First-principles data

formula & space group & functional & remark & mixing energy relative to AlSCl and AlSeCl in the C2/m structure [meV/atom] \\
\hline
triclinic Al2SeSCl2 & P-1, No. 2 & revTPSS & doubtful: it includes the strain energy of another functional's geometry & 0.428 \\